Computed values

With r2SCAN, we obtain for τ-Ni21B6Sb2 an abs. cross section per particle volume (small sphere in water, 400–700 nm) of 17 μm²/μm³ and an abs. cross section per particle volume (small sphere in water, 700–1350 nm) of 5.6 μm²/μm³. Calculations on Y2ZnIn3 in Pmm2 with r2SCAN yield an abs. cross section per particle volume (small sphere in water, 400–700 nm) of 13 μm²/μm³ and an abs. cross section per particle volume (small sphere in water, 700–1350 nm) of 5.4 μm²/μm³. Calculations on Ca3Pd8Ag in R3m with r2SCAN yield an abs. cross section per particle volume (small sphere in water, 400–700 nm) of 23 μm²/μm³ and an abs. cross section per particle volume (small sphere in water, 700–1350 nm) of 4.9 μm²/μm³. Calculations on Er5Au2Bi in I4/mcm with r2SCAN yield an abs. cross section per particle volume (small sphere in water, 400–700 nm) of 22 μm²/μm³ and an abs. cross section per particle volume (small sphere in water, 700–1350 nm) of 6.2 μm²/μm³. With r2SCAN, we obtain for CaRh2Zn3 in P6/mmm an abs. cross section per particle volume (small sphere in water, 400–700 nm) of 17 μm²/μm³ and an abs. cross section per particle volume (small sphere in water, 700–1350 nm) of 5.5 μm²/μm³. Calculations on HfZr2B6 in P6/mmm with r2SCAN yield an abs. cross section per particle volume (small sphere in water, 400–700 nm) of 14 μm²/μm³ and an abs. cross section per particle volume (small sphere in water, 700–1350 nm) of 4.7 μm²/μm³. Calculations on CuSn4S8 in F-43m with r2SCAN yield an abs. cross section per particle volume (small sphere in water, 400–700 nm) of 5.4 μm²/μm³ and an abs. cross section per particle volume (small sphere in water, 700–1350 nm) of 2.0 μm²/μm³. Calculations on Ca2PtGa6 in P-3m1 with r2SCAN yield an abs. cross section per particle volume (small sphere in water, 400–700 nm) of 15 μm²/μm³ and an abs. cross section per particle volume (small sphere in water, 700–1350 nm) of 3.5 μm²/μm³. Calculations on La2PtTe in R-3m with r²SCAN+rVV10 yield an abs. cross section per particle volume (small sphere in water, 400–700 nm) of 9.2 μm²/μm³ and an abs. cross section per particle volume (small sphere in water, 700–1350 nm) of 13 μm²/μm³. With r2SCAN, we obtain for Sc2RuRh in P4/mmm an abs. cross section per particle volume (small sphere in water, 400–700 nm) of 17 μm²/μm³ and an abs. cross section per particle volume (small sphere in water, 700–1350 nm) of 7.4 μm²/μm³. Calculations on MgNiGa6 in R-3m with r2SCAN yield an abs. cross section per particle volume (small sphere in water, 400–700 nm) of 8.8 μm²/μm³ and an abs. cross section per particle volume (small sphere in water, 700–1350 nm) of 2.4 μm²/μm³. With r2SCAN, we obtain for YPd2Zn in Pmmn an abs. cross section per particle volume (small sphere in water, 400–700 nm) of 23 μm²/μm³ and an abs. cross section per particle volume (small sphere in water, 700–1350 nm) of 5.3 μm²/μm³. Calculations on Fe2Ga in P-62m with r2SCAN yield an abs. cross section per particle volume (small sphere in water, 400–700 nm) of 17 μm²/μm³ and an abs. cross section per particle volume (small sphere in water, 700–1350 nm) of 5.5 μm²/μm³. With r2SCAN, we obtain for Ba4Ag3Au in Pmm2 an abs. cross section per particle volume (small sphere in water, 400–700 nm) of 39 μm²/μm³ and an abs. cross section per particle volume (small sphere in water, 700–1350 nm) of 8.6 μm²/μm³. With r2SCAN, we obtain for MnZn2Ga in I4/mmm an abs. cross section per particle volume (small sphere in water, 400–700 nm) of 11 μm²/μm³ and an abs. cross section per particle volume (small sphere in water, 700–1350 nm) of 5.6 μm²/μm³. With r2SCAN, we obtain for W2RhPt in P4/mmm an abs. cross section per particle volume (small sphere in water, 400–700 nm) of 8.8 μm²/μm³ and an abs. cross section per particle volume (small sphere in water, 700–1350 nm) of 3.7 μm²/μm³. With r2SCAN, we obtain for Gd2Sc2Ge2O in I4/mmm an abs. cross section per particle volume (small sphere in water, 400–700 nm) of 15 μm²/μm³ and an abs. cross section per particle volume (small sphere in water, 700–1350 nm) of 6.3 μm²/μm³. Calculations on Zr3C2 in Fddd with r2SCAN yield an abs. cross section per particle volume (small sphere in water, 400–700 nm) of 17 μm²/μm³ and an abs. cross section per particle volume (small sphere in water, 700–1350 nm) of 6.8 μm²/μm³. With r2SCAN, we obtain for B2 LiHg an abs. cross section per particle volume (small sphere in water, 400–700 nm) of 13 μm²/μm³ and an abs. cross section per particle volume (small sphere in water, 700–1350 nm) of 3.0 μm²/μm³. With r2SCAN, we obtain for FeB-type MnB in Pnma an abs. cross section per particle volume (small sphere in water, 400–700 nm) of 14 μm²/μm³ and an abs. cross section per particle volume (small sphere in water, 700–1350 nm) of 3.7 μm²/μm³. With r2SCAN, we obtain for SrAu3Sn in I4mm an abs. cross section per particle volume (small sphere in water, 400–700 nm) of 22 μm²/μm³ and an abs. cross section per particle volume (small sphere in water, 700–1350 nm) of 4.0 μm²/μm³. With r2SCAN, we obtain for Mg2Ir in I4/mcm an abs. cross section per particle volume (small sphere in water, 400–700 nm) of 22 μm²/μm³ and an abs. cross section per particle volume (small sphere in water, 700–1350 nm) of 10 μm²/μm³. Calculations on FeNi3 in R-3m with r2SCAN yield an abs. cross section per particle volume (small sphere in water, 400–700 nm) of 14 μm²/μm³ and an abs. cross section per particle volume (small sphere in water, 700–1350 nm) of 4.1 μm²/μm³. Calculations on Zr4NiPd in P4/mcc with r2SCAN yield an abs. cross section per particle volume (small sphere in water, 400–700 nm) of 16 μm²/μm³ and an abs. cross section per particle volume (small sphere in water, 700–1350 nm) of 3.9 μm²/μm³. Calculations on Ba2RhIr3Sn4 in P-4m2 with r2SCAN yield an abs. cross section per particle volume (small sphere in water, 400–700 nm) of 24 μm²/μm³ and an abs. cross section per particle volume (small sphere in water, 700–1350 nm) of 5.9 μm²/μm³. With r2SCAN, we obtain for Au2Zn2Sb in I4/mmm an abs. cross section per particle volume (small sphere in water, 400–700 nm) of 11 μm²/μm³ and an abs. cross section per particle volume (small sphere in water, 700–1350 nm) of 3.3 μm²/μm³. With r2SCAN, we obtain for V6PdGa in Pm-3 an abs. cross section per particle volume (small sphere in water, 400–700 nm) of 11 μm²/μm³ and an abs. cross section per particle volume (small sphere in water, 700–1350 nm) of 3.1 μm²/μm³. Calculations on Y6Bi2As3Te in C2/m with r²SCAN+rVV10 yield an abs. cross section per particle volume (small sphere in water, 400–700 nm) of 10 μm²/μm³ and an abs. cross section per particle volume (small sphere in water, 700–1350 nm) of 4.5 μm²/μm³. With r2SCAN, we obtain for BaPt4In in F-43m an abs. cross section per particle volume (small sphere in water, 400–700 nm) of 12 μm²/μm³ and an abs. cross section per particle volume (small sphere in water, 700–1350 nm) of 4.7 μm²/μm³. Calculations on weberite-type Ag2Te2O7 with r2SCAN yield an abs. cross section per particle volume (small sphere in water, 400–700 nm) of 6.7 μm²/μm³ and an abs. cross section per particle volume (small sphere in water, 700–1350 nm) of 5.2 μm²/μm³. With r2SCAN, we obtain for TiNb4Tc5 in P4/mmm an abs. cross section per particle volume (small sphere in water, 400–700 nm) of 7.6 μm²/μm³ and an abs. cross section per particle volume (small sphere in water, 700–1350 nm) of 2.9 μm²/μm³. With r²SCAN+rVV10, we obtain for ordered AgTe0.5Se0.5 in Cm an abs. cross section per particle volume (small sphere in water, 400–700 nm) of 8.6 μm²/μm³ and an abs. cross section per particle volume (small sphere in water, 700–1350 nm) of 4.9 μm²/μm³.